We ran HSE06 on the (110) face of cubic GdCu (space group Pm-3m, cubic) (14.6 Å thick film) and found that its calculated VBM–CBM gap is 0.00 eV. When a neutral vacant Cu site (Va_Cu) (site 1 of 2) in triclinic Cu2HgBr3I (space group P1, triclinic) (35-site supercell, all Δμ = 0 relative to the elemental phases) is calculated with rev-vdW-DF2 (remark: doubtful: it includes the strain energy of another functional's geometry), the ΔEf is -0.25 eV. We ran r2SCAN on a neutral C vacancy (next to 2 Mo, 1 Nb and 3 Ti) in Ti4NbMo3C4 (space group R3m) (24-atom cell) and found that its near-Fermi-level density of states (DOS, window half-width ≈ 0.4 eV) is 0.716 states/eV per atom. When TaWO4 (space group Pmn21) is calculated with r2SCAN, the volume per atom is 11.4 Å³/atom. When the (11-20) face of hexagonal SrAuAs (space group P-6m2, hexagonal) (8.9 Å thick film) is calculated with N12-SX (remark: doubtful: this k-mesh is coarse for a metal), the electron affinity (EA) is 2.94 eV. We ran PBEsol on the (010) surface of RbSb (space group P21/c) (17.9 Å film) and found that its calculated VBM–CBM gap is 0.00 eV. Measurements on bulk RbSb (P212121) find a band gap of 0.88 eV. We ran HLE17 on monoclinic AgZn4 (space group C2/m, monoclinic) and found that its near-Fermi-level density of states (DOS, window half-width ≈ 0.2 eV) is 0.288 states/eV per atom. We ran r2SCAN on monoclinic Ag5Cu3 (space group Cm, monoclinic) and found that its near-Fermi-level density of states (DOS, window half-width ≈ 0.4 eV) is 0.273 states/eV per atom. When orthorhombic CaAg2Sn (space group Pmmn, orthorhombic) is calculated with r2SCAN (remark: doubtful: it relaxed to a cell whose proportions differ from the given one's by over 8%; without LO-TO splitting), the top zone-centre optical mode is 181 cm⁻¹. We ran MACE-MPA-0 (machine-learned potential) on a neutral Sn antisite on the Y site (Sn_Y) in tetragonal MgYSn2 (space group P4/mmm, tetragonal) (32-site supercell, all Δμ = 0 relative to the elemental phases) and found that its ΔEf is 2.52 eV. We ran r2SCAN on orthorhombic HgZn4S3Se2 (space group Imm2, orthorhombic) and found that its ΔEf is -0.77 eV atom⁻¹. When the (10-10) face of trigonal Y3Pd2Zn (space group P-3m1, trigonal) (8.5 Å thick film) is calculated with HISS, the near-Fermi-level density of states (DOS, window half-width ≈ 0.2 eV) is 0.489 states/eV per atom. When monoclinic NaH2S2O4 (space group C2, monoclinic) is calculated with HSE06, the lattice parameter b is 6.418 Å, the unit-cell parameter c is 5.397 Å and the cell angle beta (conventional cell) is 103.0 degrees. When FrRb4H5 (space group Immm) is calculated with r2SCAN, the calculated VBM–CBM gap is 2.93 eV. We ran PBEsol on a neutral Te vacancy (4-fold site) in Pd3Te4 (space group C2/m) (28-atom cell, Pd-rich) and found that its ΔEf is 0.71 eV. When KHoS2 (space group R-3m) is calculated with PBEsol+SOC (remark: not the ground state), the magnetic moment is 0.97 μB per atom.